Computed values

When the recoil ejection of O from the surface of α-quartz SiO2(0001) with 9.7 geminal silanols per nm² (individual trajectory of oxygen recoiling perpendicularly outward from 1.51 Å below the slab's highest atom, initial kinetic energy 12.93 eV, 2 O–Si bonds to the surface, 0 K, 1.44 nm² cell) is calculated with r2SCAN molecular dynamics, the force pulling the O back (at 58.15 fs) is 0.45 eV/Å, the force pulling the O back (at 74.65 fs) is 0.03 eV/Å and the force pulling the O back (at 92.65 fs) is -0.01 eV/Å.